Simulation summary

Compound, Case, Method, Remark, Harmonic O-H stretch wavenumber [cm-1], O-H bond length [Å], Bader charge of H [e]
H_i in low-density a-InGaZnO4 (ρ = 4.75 g/cm³), "charge: +1, species: hydroxyl, metal neighbors of O: Zn 2.11 Å, In 2.24 Å, Zn 2.25 Å, H to next O: 1.99 Å", r²SCAN, a learned potential made the glass; this method's wavenumbers just missed their lab check, 3565, 0.975, 0.59